HSE06+SOC run on HgCu2GeSe2S2 (Fmm2), p-type carriers finished: S at carrier concentration 1e+18 cm⁻³ and T = 900 K = 461 μV K⁻¹, S at carrier concentration 1e+19 cm⁻³ and T = 900 K = 523 μV K⁻¹, S at carrier concentration 1e+20 cm⁻³ and T = 900 K = 332 μV K⁻¹, S at carrier concentration 1e+21 cm⁻³ and T = 900 K = 160 μV K⁻¹
r²SCAN run on Sn6Hf5Sc5 (Amm2) finished: min E(other magnetic orders) − min E(altermagnetic orders) = 0.6 meV per magnetic atom
r2SCAN+rVV10 with HSE06 band edges run on ordered Mg0.25Cd0.5Zn0.25Te (I-4), manganese dopant on a magnesium site, growth conditions most conducive to defect formation finished: defect formation energy at the valence band maximum (q = +2) = 0.59 eV, defect formation energy at the valence band maximum (q = +1) = 0.13 eV, defect formation energy at the valence band maximum (q = 0) = 0.05 eV
r2SCAN+SOC run on FeZn3 (P4/mmm) finished: Fe orbital moment for magnetization along the c axis = 0.052 μ_B, orbital moment per Fe atom (M ∥ a) = 0.058 μ_B